hydroxylated anatase-phase TiO2 (001), terminal OH site density 4.7 per nm², reaction O-Ti(NMe2)3* → O-Ti(NMe2)(NMeCH2)* + HNMe2 (hydrogen transfer between ligands; following O-H* + Ti(NMe2)4 → O-Ti(NMe2)3* + HNMe2; the grafted Ti is bonded to one O of the surface), 1.28 nm² cell | r2SCAN+rVV10 (remark: the starting surface has a lower form) | Bader charge of reacting Ti (TS): 2.03 e | Bader charge of reacting N (TS): -1.20 e | Bader charge of reacting C (TS): 0.07 e | Bader charge of reacting H (TS): 0.33 e